Computed values

GGA-PBEsol run on La₂Rh₃Ni [R-3m, No. 166] finished: electrical resistivity at 300 K = 30.3 μΩ cm